Computed values

At the MS1 level, GdAl2 (Fd-3m) shows a volume of 20 Å³/atom. At the PBEsol level, PbGe3C (Imm2) shows a volume of 19 Å³/atom. According to r2SCAN, Ti2Cu3 (P4/nmm) has a calculated band gap of 0.0 eV. According to M05-2X, KRbBr2F2 (Cmme) (2/2 superlattice) has a calculated band gap of 6.4 eV.